Simulation summary

| crystal | system | functional | remark | core-level In 3d binding-energy shift (relative to its element's mean in the defect-free film) [eV] |
|---|---|---|---|---|
| a-InGaZnO (In:Ga:Zn = 3:1:2) | In atom (with a share of the trapped electrons; neighbours O at 2.28, 2.30, 2.30 and 2.45 Å; nearest metal Zn at 3.21 Å; 1.8 Å from the defect) at an O vacancy with one H 2.1 Å away (charge -1; as H on metal; the missing O was bonded to 3 In; the metals nearest to the vacant site are In at 1.8 Å, In at 2.1 Å, In at 2.5 Å, In at 3.7 Å and In at 3.7 Å) | HSE06 ΔSCF on r2SCAN geometries | not checked against measurements; a learned potential made the glass; the structure isn't a minimum in HSE06; it may ionize in a larger cell; metals trap two of the electrons, and in HSE06 such forms are almost never as stable as charge +1; without the cell's charged background, about 0.2 eV higher per unit of positive charge | -0.92 |
| amorphous indium zinc oxide with an atomic In:Zn ratio of 1:2 | In atom (neighbours O at 2.14, 2.16, 2.20, 2.23 and 2.25 Å; H at 1.90 Å; nearest metal Zn at 3.00 Å; 1.9 Å from the defect) at an O vacancy holding one H (charge +1; as H on metal; the missing O was bonded to 2 In and 2 Zn; nearest metals Zn at 1.9 Å, In at 2.0 Å, Zn at 2.3 Å, In at 2.4 Å and Zn at 3.3 Å) | r2SCAN ΔSCF | not checked against measurements; a learned potential made the glass; without the cell's charged background, about 0.2 eV higher per unit of positive charge | -0.36 |
| a-InGaZnO (In:Ga:Zn = 1:2:1) | In atom (with a share of the trapped electrons; neighbours O at 2.14, 2.22, 2.27, 2.42 and 2.45 Å; nearest metal Zn at 3.02 Å; 3.4 Å from the defect) at an O vacancy holding one H (charge -1; as H on metal; the missing O was bonded to 2 In, 1 Ga and 1 Zn; nearest metals Zn at 1.9 Å, In at 2.3 Å, In at 2.3 Å, Ga at 2.5 Å and In at 3.4 Å) | HSE06 ΔSCF on r2SCAN geometries | not checked against measurements; a learned potential made the glass; it may ionize in a larger cell; metals trap two of the electrons, and in HSE06 such forms are almost never as stable as charge +1; without the cell's charged background, about 0.2 eV higher per unit of positive charge | -0.98 |
| amorphous In-Zn oxide (In:Zn = 5:1) | In atom (with a share of the trapped electrons; neighbours O at 2.05, 2.06 and 2.19 Å; nearest metal In at 2.82 Å; 2.88 Å from the defect) at an O vacancy holding one H (charge -1; as H on metal; the missing O was bonded to 3 In; nearest metals In at 1.7 Å, In at 2.0 Å, In at 2.3 Å, In at 2.9 Å and Zn at 3.4 Å) | HSE06 ΔSCF on r2SCAN geometries | not checked against measurements; a learned potential made the glass; the structure isn't a minimum in HSE06; it may ionize in a larger cell; metals trap two of the electrons, and in HSE06 such forms are almost never as stable as charge +1; without the cell's charged background, about 0.2 eV higher per unit of positive charge | -0.44 |